Computed values

amorphous InGaZnO4 of low density (5.53 g/cm³), O atom (of a hydroxyl; neighbours Ga at 1.91 Å (which has 4 O), In at 2.08 Å (5 O); H at 0.989 Å; 0.99 Å from the defect) at interstitial H (charge +1; as a hydroxyl; nearest metals Ga at 2.4 Å, Ga at 2.5 Å, In at 2.7 Å, Ga at 2.8 Å and In at 3.5 Å) by r²SCAN ΔSCF (remark: a learned potential made the glass; without the cell's charged background, about 0.2 eV higher per unit of positive charge) => XPS chemical shift ΔE$_b$ of the O 1s level relative to its mean in the defect-free film 1.64 eV